r²SCAN gives an O atom (of a hydroxyl; neighbours Ga at 1.89 Å (which has 5 O), Ga at 1.94 Å (5 O); H at 0.987 Å; 0.99 Å from the defect) at an O vacancy holding two H (charge +2; as one H on metal and a hydroxyl; the missing O was bonded to 1 Ga and 3 Zn; nearest metals Ga at 1.7 Å, Zn at 2.1 Å, Zn at 2.2 Å, Zn at 2.7 Å and Ga at 3.0 Å) in In-Ga-Zn oxide (amorphous, 1:3:2 metal atomic ratio) (remark: not checked against measurements; a learned potential made the glass; includes a lasting rearrangement of the glass; without the cell's charged background, about 0.2 eV higher per unit of positive charge; with the core hole its sign may differ) an initial-state O 1s binding-energy shift (relative to its element's mean in the defect-free film) of 0.36 eV and an initial-state O 1s binding-energy shift (relative to the same atom without the defect) of 0.89 eV.

r2SCAN ΔSCF on r2SCAN+rVV10 geometries gives an Al atom (bonded to 3 C, and to 3 Mo of the surface) of intact adsorbed AlMe3 on clean Mo(110) (coverage 0.89 per nm²) (remark: its lab check passed, but had no case like this; its calibration, in a metal, may not carry over; at best metastable, as a reacted form is lower) a core-level Al 2p3/2 binding energy (from the Fermi level, calibrated to one measured line) of 72.22 eV.

PBEsol ΔSCF on r2SCAN+rVV10 geometries predicts that a C atom (bonded to 2 F and C, and to O of the surface) of intact adsorbed hexafluorobutadiene on clean α-Al2O3(0001) surface (coverage 0.73 per nm²) (remark: its lab check passed, but had no case like this) has a core-level C 1s binding energy (from the vacuum level of the adsorbate-free surface, calibrated to one measured line) of 296.50 eV.

r2SCAN+rVV10 gives the band of the N-H stretch of NH bonded to C and Ru (one mode per cell) at the reacting site after the step aniline → NHPh* + H* (aniline dissociates at a bond to H) on clean Ru(0001) (1.0 nm² cell) (remark: not checked against measurements; the product may have lower forms) an infrared intensity (per cell, field normal to the surface) of 0.4 km/mol.

r²SCAN gives wurtzite AlN with Y on 16.7% of the cation sites ((0001) film at -3% biaxial strain, one quasi-random Al40Y8N48 cell, single domain) (remark: the same calculation in r2SCAN+rVV10 missed its lab check) a piezoelectric constant d33,f of a clamped film (along its normal) of 3.16 pm/V.

B3LYP-D4/C-PCM gives the aqueous cleavage of the Si-O bond of Si(OH)3-OB(OH)3⁻ (a cluster model of borosilicate glass) by HF (3 further explicit waters, etchant at 1 mol/L, associative path) (remark: this method missed its lab check) a Gibbs energy rise at 25 °C (between the two points that set ωB97M-V's barrier) of 78.2 kJ/mol.

PBEsol ΔSCF on r2SCAN+rVV10 geometries predicts that a C atom (in C8H8O2Ru; bonded to O and Ru; one of 2 alike) of the adsorbed product of the step Ru(chd)(CO)3 → Ru(chd)(CO)2* + CO (chd = 1,3-cyclohexadiene) on (-111)-oriented monoclinic HfO2 after surface hydroxylation (2.3 × 10¹⁴ terminal and 2.3 × 10¹⁴ bridging OH groups/cm²) (coverage 0.76 per nm²) (remark: its lab check passed, but had no case like this; the product may have lower forms) has a core-level C 1s binding energy (from the vacuum level of the adsorbate-free surface, calibrated to one measured line) of 291.84 eV.

scalar-relativistic LDA gives a pair of neutral Ge and Ir atoms in vacuum (lowest electronic state found, relative to the separate atoms) (remark: not checked against measurements; lacks spin-orbit coupling, which matters here) an interaction energy (1 Å apart) of 182.8 eV, an interaction energy (1.1 Å apart) of 112.8 eV, an interaction energy (1.2 Å apart) of 68.36 eV, an interaction energy (1.3 Å apart) of 40.41 eV, an interaction energy (1.4 Å apart) of 22.64 eV and an interaction energy (1.5 Å apart) of 11.29 eV.

r²SCAN predicts that an In atom (bonded to 5 O; to 6 O without the defect; 2.61 Å from the defect) at an O vacancy (charge 0; the missing O was bonded to 2 In, 1 Ga and 1 Zn; nearest metals Zn at 1.5 Å, Ga at 1.6 Å, In at 2.3 Å, In at 2.6 Å and Zn at 3.8 Å) in reduced-density amorphous InGaZnO4 (ρ = 5.53 g cm⁻³) (remark: such values missed their lab check, which had only other elements; a learned potential made the glass) has a quadrupole coupling C_Q of ¹¹⁵In of -199 MHz and a field-gradient asymmetry η of 0.39.

r2SCAN on HSE06 geometries gives a substitutional zinc impurity (Zn_Si) in c-silicon (charge -1, spin 1/2, about Cs symmetry) a net spin on all the Si atoms of 0.89 electrons and a net spin on all the Zn atoms of 0.11 electrons.

RPBE//rev-vdW-DF2 predicts that the reaction Ti(CH3C(CH3)O)* → Ti* + CH3C(CH3)O* on Si-terminated C54-TiSi2(111) (remark: this method puts whole depositions too far uphill) has a reaction energy (each species adsorbed separately) of 1.10 eV.

ωB97M-V/SMD//B3LYP-D4 predicts that Si-C bond breaking by HF2⁻ in the water-solvated Si(CH3)2(OH)-CH3 cluster model of a low-permittivity organosilicate (3 further explicit waters, etchant at 1 mol/L, direct path with no adduct) (remark: this method missed its lab check) has a Gibbs energy of the reactant complex relative to the separated reactants (25 °C) of 22.2 kJ/mol, a Gibbs energy of the transition state relative to the separated reactants (Si-F forms, Si-C breaks and H transfer, 25 °C) of 159.4 kJ/mol and a Gibbs energy of the product complex relative to the separated reactants (25 °C) of -86.0 kJ/mol.

r2SCAN-D4/SMD//B3LYP-D4 predicts that the aqueous cleavage of the Al-F bond of AlF2(H2O)3-F by F⁻ (3 further explicit waters, etchant at 1 mol/L, a path on which the metal first binds the new group) (remark: this method missed its lab check; the change with temperature is unreliable; ωB97M-V's barriers on metals are below measured ones) has a log10 of the Eyring rate per bond in s⁻¹ (80 °C, 1 mol/L of etchant) of 6.6.

r²SCAN gives NaCl-type GaN with Sc substituting 16.7% of the cations (stress-free, one quasi-random Ga40Sc8N48 cell) (remark: the same calculation in r2SCAN+rVV10 missed its lab check) an energy relative to the wurtzite phase of 649.8 meV per formula unit.

LDA on r2SCAN+rVV10 geometries gives a short-circuited Mo(110)/Hf0.5Zr0.5O2(001)/Mo(110) capacitor with a monoclinic (P21/c) film (8 cation planes thick, ordered alloy, clamped to the polar phase's lattice, twofold axis a along the polar phase's long axis, bcc Mo strained to fit the film, abrupt single-domain model) (remark: not checked against measurements) an out-of-plane electric field in the film (magnitude) of 0.2 MV/cm.

ωB97M-V//PBE0-D3(BJ) gives the gas-phase reaction GaF3(C2H4) → GaF3 + C2H4 (remark: this method missed its lab check) a bond dissociation enthalpy at 298 K of 67.9 kJ/mol, a Gibbs energy of reaction at 298 K and 1 bar of 31 kJ/mol, a Gibbs energy of reaction at 500 K and 1 bar of 5 kJ/mol and a Gibbs energy of reaction at 700 K and 1 bar of -21 kJ/mol.

PBEsol on HSE06 geometries gives a Ga dangling bond (backed by two As and one O) (charge +1; 0.9 Å into the In0.5Ga0.5As from the interface; nearest its centre are Ga at 0.0 Å, O at 1.8 Å and As at 2.4 Å) in a stack of Al2O3 on cation-terminated In0.5Ga0.5As(001) (remark: atoms' shifts narrowly missed their lab check; one small model of the interface; the alloy is an ordered stand-in) an initial-state In 3d binding-energy shift caused by the defect (one atom 4.2 Å from the defect's centre) of 0.16 eV, an initial-state O 1s binding-energy shift caused by the defect (one atom 4.3 Å from the defect's centre) of 0.23 eV, an initial-state As 3d binding-energy shift caused by the defect (one atom 4.3 Å from the defect's centre) of 0.19 eV and an initial-state Ga 2p binding-energy shift caused by the defect (one atom 4.3 Å from the defect's centre) of 0.26 eV.

r²SCAN gives a ruthenium atom occupying a boron lattice site (Ru_B) in niobium diboride (NbB2) (P6/mmm) (remark: not checked against measurements; the ideal crystal is unstable in this method) a solution energy (against bulk Ru and bulk B) of 2.59 eV.

HISS predicts that self-trapped holes (a peroxide at charge +2) in amorphous In-Zn oxide (In:Zn = 2:1) (on atoms within a few Å of an O site at the top of the valence band, originally bonded to In at 2.02 Å, In at 2.03 Å, Zn at 2.34 Å) (remark: a learned potential made the glass; not checked against measurements, and a related check on crystals missed; one site in one model; includes a lasting rearrangement of the glass) has a transition level below conduction band (+2/0) of 1.51 eV and a transition level above valence band (+2/0) of 1.23 eV.

r2SCAN+rVV10 gives polar orthorhombic (Pca21) Hf0.5Zr0.5O2 with Te on 12.5% of the cation sites (stress-free, one quasi-random Hf14Zr14Te4O64 cell, uniform polarization reversal through the tetragonal structure) (remark: the tetragonal structure is distorted) a volume per cation site (at the transition state) of 34.56 Å³ and a computed band gap (at the transition state) of 3.32 eV.

r2SCAN+rVV10 predicts that the etch step (*O)3Si(OH) + HF(g) + MeOH(g) → (*O)3SiF + CH3OH(g) + H2O(g) (HF replacing OH, with MeOH as the proton's relay) on α-cristobalite SiO2(101) with 4.9 single silanols per nm² (1.63 nm² cell) has a zero-point correction to the activation barrier (from the adsorbed state) of 0.00 eV, a zero-point correction to the transition-state energy (relative to the separated reactants) of 0.15 eV, a zero-point correction to the co-adsorption energy of both molecules before reaction of 0.15 eV and a zero-point correction to the reaction energy (from the separated reactants to the separated products) of 0.01 eV.

r²SCAN predicts that the hydrogen-vacancy pair (H_i–V_Ca) in cubic calcium fluoride (in its lowest form at each charge) (remark: not checked against measurements) has a relaxation volume (charge -1, Fermi level at the valence band top) of 8.7 Å³, a relaxation volume (charge -1, Fermi level at the conduction band bottom) of -2.1 Å³, a slope of the formation energy with tensile biaxial strain in the (001) plane (charge -1, Fermi level at the valence band top, minimum over orientations) of -102 meV/%, a slope of the formation energy with tensile biaxial strain in the (001) plane (charge -1, Fermi level at the valence band top, maximum over orientations) of -54 meV/%, a slope of the formation energy with tensile strain under uniaxial stress along [110] (charge -1, Fermi level at the valence band top, minimum over orientations) of -30 meV/% and a slope of the formation energy with tensile strain under uniaxial stress along [110] (charge -1, Fermi level at the valence band top, maximum over orientations) of -14 meV/%.

ωB97M-V//ωB97X-D3(BJ) predicts that gaseous ScMe3 (name: trimethylscandium) has a Sc 3d share of the extra electron's orbital in the relaxed anion of 35 %, a Sc 4s share of the extra electron's orbital in the relaxed anion of 32 %, a share of the extra electron's orbital in the relaxed anion that lies outside the free atoms' occupied shells of 27 % and a root-mean-square radius of the extra electron's orbital in the relaxed anion of 2.5 Å.

GGA-PBEsol predicts that the band of the antisymmetric Ti-O stretch of O bonded to three Ti (22 modes per cell) on TiN(111), with a full layer of O in the places of the next N (0.9 nm² cell) (remark: such values missed their lab check in r2SCAN+rVV10; an idealized termination; less sure, as it couples to atoms that were held) has a harmonic wavenumber (intensity-weighted mean) of 403 cm-1.